Cs2KHfOF5 [I4mm, #107] by LDA -> effective mass of electrons 0.47 m_e